| Compound | Theory | Remark | log10(k_des/s⁻¹) at 200 °C | log10(k_des/s⁻¹) at 300 °C | log10(k_des/s⁻¹) at 400 °C |
|---|---|---|---|---|---|
| CH3NC(CH3)NCH2 on the Ru/Si-terminated CsCl-type RuSi(110) surface | detailed balance with unit sticking on r2SCAN+rVV10//rev-vdW-DF2 | the same calculation in rev-vdW-DF2 missed its lab check on binding energies | -5.9 | -1.5 | 1.6 |
| CH3CCH adsorbate on Rh(211) | detailed balance with unit sticking on optB88-vdW//rev-vdW-DF2 | the same calculation in rev-vdW-DF2 missed its lab check on binding energies | -13.3 | -7.9 | -4.2 |
| CH3CHO adsorbed on NiSi(111) exposing both Ni and Si atoms | detailed balance with unit sticking on optB88-vdW//rev-vdW-DF2 | the same calculation in rev-vdW-DF2 missed its lab check on binding energies | -3.1 | 0.6 | 3.1 |
| PH3 on the Si-terminated (111) surface of CoSi2 | detailed balance with unit sticking on rev-vdW-DF2 | this method missed its lab check on binding energies | 4.3 | 6.4 | 7.8 |
| SiCl2F2 adsorbate on the silicon-terminated (112) face of tetragonal-phase WSi2 | detailed balance with unit sticking on r2SCAN+rVV10//rev-vdW-DF2 | the same calculation in rev-vdW-DF2 missed its lab check on binding energies | 13.0 | 13.4 | 13.7 |
| CoCp(CO)2 adsorbed on Co(0001) | detailed balance with unit sticking on optB88-vdW//rev-vdW-DF2 | the same calculation in rev-vdW-DF2 missed its lab check on binding energies | -7.0 | -2.5 | 0.6 |
| C2H2 adsorbate on Pt(111) | detailed balance with unit sticking on optB88-vdW//rev-vdW-DF2 | the same calculation in rev-vdW-DF2 missed its lab check on binding energies | -9.2 | -4.6 | -1.4 |
| MoI3 on the Si-terminated (110) surface of Mo5Si3 | detailed balance with unit sticking on rev-vdW-DF2 | this method missed its lab check on binding energies | -42.6 | -31.8 | -24.3 |